{"compound": "tetragonal P4mm PbZr0.5Ti0.5O3(001) ferroelectric capacitor with Pd(001) electrodes under short-circuit boundary conditions", "system": "16 cation planes thick, ending in (Zr,Ti)O2 below and PbO above, ordered alloy, fcc Pd strained to fit the film, single domain, polarized toward the top interface, at the interface that the polarization points away from", "method": "r2SCAN+rVV10", "remark": "not checked against measurements", "N_contacts/A for O(film)–Pd(electrode) [per nm²]": 12.6, "minimum O(film)–Pd(electrode) interatomic distance d_min [Å]": 2.06, "avg. contact length, film O to electrode Pd [Å]": 2.06, "N_contacts/A for Zr(film)–Pd(electrode) [per nm²]": 12.6, "minimum Zr(film)–Pd(electrode) interatomic distance d_min [Å]": 3.10, "avg. contact length, film Zr to electrode Pd [Å]": 3.10}